When Lu$_{3}$InC [#194] is calculated with r²SCAN, the net magnetic moment is 0.00 μB per atom.